Simulation summary

formula  system  method  remark  site-to-site standard deviation of the initial-state W 4f binding energy shift [eV]
W(110)/amorphous SiO$_{2}$/W(110) with an excess of 1.8 O atoms nm⁻²  mean line of the regular W atoms inside the electrode in a stack  PBEsol on r²SCAN geometries  one small model of the interface; the stack has a lower, rebuilt form  0.02
non-crystalline HfO$_{2}$ on top of a single WSe$_{2}$ monolayer  mean line of the regular W atoms inside the monolayer WSe2 in a stack  PBEsol on HSE06+D3(BJ) geometries  one small model of the interface  0.06
orthorhombic Hf$_{0.5}$Zr$_{0.5}$O$_{2}$ MIM structure with W(001) electrodes  mean line of the regular W atoms inside the electrode in a stack  PBEsol on r²SCAN geometries  one small model of the interface  0.03
W(110)/m-HfO$_{2}$(010)/W(110) MIM structure with 5.6 added oxygen atoms per nm²  mean line of the regular W atoms inside the electrode in a stack  PBEsol on r²SCAN geometries  one small model of the interface  0.03